PBEsol+D3(BJ) run on AuAlS2 in P6_3/mmc, no. 194 finished: lowest optical phonon frequency at Γ (imaginary shown as negative) = 26.68 cm⁻¹, average ε_∞ = 8.454, static refractive index n(0) averaged over directions = 2.908, birefringence Δn (n_e − n_o) = 0.325
HSE run on CaZr2TeO8 in Cmmm, no. 65, -3% (001) biaxial strain finished: average volume per atom = 12 Å³ per atom
DFT-LDA run on LiCa4B3N6 in Im-3m, no. 229 finished: lowest optical phonon frequency at Γ (imaginary shown as negative) = 147.0 cm⁻¹
GGA-PBEsol run on TaNb3CN in Imm2 finished: lowest optical phonon frequency at Γ (imaginary shown as negative) = 131.8 cm⁻¹
PET-MAD-S 1.6 (machine-learned potential) run on Pd4AuIn in C2/m finished: Voigt–Reuss–Hill shear modulus = 42.84 GPa, Young's modulus (Voigt–Reuss–Hill average) = 116.9 GPa, isotropic Poisson ratio (VRH) = 0.364, longitudinal sound speed in the polycrystalline material = 3.974 km s⁻¹, speed of sound (shear waves, polycrystal) = 1.838 km s⁻¹, Debye temperature Θ_D from the average sound velocity = 244.1 K
r²SCAN run on CaLaPdZn2 in Imm2, no. 44, +1.2% (100) biaxial strain finished: density of electronic states g(E) within roughly 0.2 eV on either side of the Fermi level = 0.662 states/eV per atom, E_strain = 2.065 meV per atom, average in-plane stress (σ_xx + σ_yy)/2 (tensile > 0) = 1.151 GPa
HSE run on BaLaCu2Ge2 in P-3m1 (remark: doubtful: it includes the strain energy of another functional's geometry) finished: ΔH_f = -0.6 eV atom⁻¹
PET-MAD-S 1.6 (machine-learned potential) run on CaLi2InS4 in I-42m finished: ΔH_f = -1.3 eV atom⁻¹